| formula | symmetry | theory | result | experiment |
|---|---|---|---|---|
| BaCaV2O7 | P2_1/c | r2SCAN+U | density 3.63 g/cm³; energy above competing phases 1 meV/atom | - |
| Lu15BiV16O64 | I-4m2 | r2SCAN meta-GGA | density 6.29 g/cm³; energy above competing phases 2 meV/atom; cohesive energy 6.55 eV/atom | - |
| InSe3 | P1 | r2SCAN+rVV10 | density 5.05 g/cm³; energy above competing phases 63 meV/atom; cohesive energy 3.05 eV/atom | - |
| dolerophanite (Cu2O(SO4)) | - | r2SCAN+U | density 4.16 g/cm³; energy above competing phases 10 meV/atom | density 4.171 g/cm³ (dolerophanite, 298 K, X-ray diffraction) |
| Nd5Ge3N | P6_3/mcm | r2SCAN meta-GGA | density 7.11 g/cm³; energy above competing phases 33 meV/atom; states at Fermi level 0.12 per eV per atom | - |
| ZrBe8Sn7As16 | I-4 | r2SCANh | density 5.13 g/cm³; energy above competing phases 51 meV/atom | - |
| Sc3AsS | Pnma | r2SCAN meta-GGA | density 4.19 g/cm³; energy above competing phases 31 meV/atom; cohesive energy 5.05 eV/atom; states at Fermi level 0.62 per eV per atom | - |
| In2TeSe4 | I4/m | r2SCAN meta-GGA | density 5.35 g/cm³; energy above competing phases 0 meV/atom; cohesive energy 2.95 eV/atom | - |
| GeMo7S16 | Cm | r2SCAN+D4 | density 4.73 g/cm³; energy above competing phases 139 meV/atom | - |
| ZrNbTc2 | Fm-3m | r2SCAN meta-GGA | density 9.43 g/cm³; energy above competing phases 8 meV/atom; cohesive energy 6.59 eV/atom; states at Fermi level 0.80 per eV per atom | - |
| AlMo4S8 | F-43m | r2SCAN meta-GGA | density 4.73 g/cm³; energy above competing phases -26 meV/atom; cohesive energy 4.83 eV/atom | - |
| TmRh4Ge2 | Pnma | r2SCAN meta-GGA | density 11.26 g/cm³; energy above competing phases -35 meV/atom; states at Fermi level 0.37 per eV per atom | - |